DFT results

Crystal, Space group, Case, Method, Remark, Electron affinity χ [eV], measured
PbCdSeTe (11-20), No. 160, 8.7 Å thick layer, PBE, -, 3.5, -
InAlPAs (11-20), No. 156, 8.2 Å thick layer, PBE+D3(BJ), -, 3.8, -
Nb₂AsP (010), No. 44, 3.4 Å thick layer, PBEsol, -, 4.9, -
CdZn₃O₄ (11-20), No. 156, 8.2 Å thick layer, PBEsol, -, 5.0, -
Si₂N₂O (disilicon dinitride oxide), No. 36, "(010) surface, 11.0 Å thick layer", HSE06, -, 2.9, -
CuPt-ordered GaAlAs₂ (11-20), -, 4.0 Å thick layer, PBE, -, 3.7, -
polar orthorhombic zirconium(IV) oxide (100), -, 10.6 Å thick layer, PBE, "doubtful: the cells may differ in a second way, such as a distortion that only some of them made, so their differences needn't come from the stated change", 3.3, ZrO2 (phase not stated): electron affinity = 2.07 eV
InGaSb₂ (11-20), No. 156, 8.9 Å thick layer, PBE, -, 3.6, -
BiSbTe₃, -, "S dopant on a Te site (next to 1 Bi and 2 Sb) in a sheet, site fraction 1/12", rSCAN, doubtful, 4.6, -
BN (boron nitride), No. 187, "atomically thin sheet, 5L", revPBE, -, 1.2, "BN (cubic, F-43m): electron affinity = -0.3 eV"
2H-tungsten(IV) telluride, -, "atomically thin sheet, 2L", LDA, -, 3.9, -
NaAlO2, Pna21, "(010) surface, 7.1 Å film", SCAN, -, 2.5, -
wurtzite zinc monosulfide (11-20), No. 186, 5.8 Å thick layer, PBEsol, -, 3.6, "ZnS (zincblende, F-43m): electron affinity = 3.9 eV"
In₂Ga₂AlP₅ (010), No. 44, 6.0 Å thick layer, HSE06, -, 4.8, -
La2O2Te, I4/mmm, "(101) surface, 11.8 Å film", PBE, -, 1.2, -
wurtzite aluminium arsenide (10-10), -, 3.4 Å thick layer, HSE06, -, 2.9, AlAs (F-43m): electron affinity = 3.5 eV (300 K)